DFT results

formula, case, theory, shortest bond from adsorbate Si to surface Ru [Å], shortest bond from adsorbate H to surface Ru [Å], Cl-Si bond length within the adsorbate [Å], Si-H bond length within the adsorbate [Å]
SiH2Cl2 adsorbed on Ru/Si-terminated CsCl-type RuSi(110) precovered with 6.2 CO per nm², 0.97 nm² surface supercell, rev-vdW-DF2, 2.44, 1.70, 2.08, 1.73